Computed values

## dimerized Si(100) slab (2×1 reconstruction, one terminal H per dimer atom), band of the Si-H stretch of SiH bonded to three Si (one mode per cell) at the reacting site after the step Si-H* + HfBr4 → Si-HfBr3* + HBr, lateral cell size 1.2 nm²
DFT-PBEsol results
remark: the product may have lower forms
mean bond distance of the stretching bonds: 1.506 Å